| Compound | System | Functional | Remark | Distance between neighboring atomic planes at the interface of layers 1 and 2 from the bottom [angstrom] | Distance between neighboring atomic planes at the interface of layers 2 and 3 from the bottom [angstrom] | Distance between neighboring atomic planes at the interface of layers 3 and 4 from the bottom [angstrom] | Distance between neighboring atomic planes at the interface of layers 4 and 5 from the bottom [angstrom] | Distance between neighboring atomic planes at the interface of layers 5 and 6 from the bottom [angstrom] |
|---|---|---|---|---|---|---|---|---|
| 6-layer MoS2 slab with layer sequence AbA, CaC, BcB, CaC, AbA, BcB, listed from the bottom | stacking listed bottom to top, anions in uppercase | DFT (LDA) | not checked against measurements | 2.889 | 2.896 | 2.897 | 2.894 | 2.889 |